Calculated properties

orthorhombic Mo2TeSe3 in Pbcm, temperature: 300, bands: hse06, carriers: electrons, doping: 19; r2SCAN's bands fitted to HSE06's (with spin-orbit coupling); Eg used (HSE06+SOC): 1.30 eV